compound & space group & system & theory & average voltage for full Li extraction (PBEsol+U+V) [V] \\
\hline
LiFe(SO4)F & C2/c & element: Li & PBEsol+U+V (each end's U and V by linear response) & 4.18 \\